Calculated properties

intermetallic Zr4ZnGa in P4/mcc, neutral vacancy on the Zr sublattice, 24-site supercell, all Δμ = 0 relative to the elemental phases by r²SCAN → E_f 3.3 eV
Rb2KAu3Bi2 in R-3m, neutral Bi interstitial, 32-atom cell, from the pure elements by PBEsol (remark: doubtful) → E_f 1.4 eV
barium strontium magnesium silicide (BaSrMg2Si2) in P4mm, neutral vacancy on the Ba sublattice, 24-site supercell, all Δμ = 0 relative to the elemental phases by r²SCAN → E_f 2.8 eV
niobium tungsten sulfide (NbWS4) in P1, neutral antisite W on the Nb sublattice, 36-site supercell, all Δμ = 0 relative to the elemental phases by r2SCAN+D3(BJ) → E_f 0.8 eV
B3 MgS, neutral S self-interstitial, 54-atom supercell, Mg-rich conditions by r2SCAN+D3(BJ) (remark: doubtful: it includes the strain energy of another functional's geometry) → E_f 4.9 eV
intermetallic Pd2Au in I4/mmm, neutral vacancy on the Pd sublattice, 27-atom supercell, Pd-rich conditions by HSE06 (remark: doubtful: it includes the strain energy of another functional's geometry) → E_f 1.3 eV
beryllium cadmium mercury telluride (BeCdHgTe3) in Cm, neutral H interstitial, 36-site supercell, all Δμ = 0 relative to the elemental phases by PBEsol (remark: doubtful) → E_f 1.5 eV
Ti3RhZn2 in P4mm, neutral Ti vacancy (next to 9 Ti and 5 Zn), 24-atom cell, from the pure elements by PBEsol → E_f 2.7 eV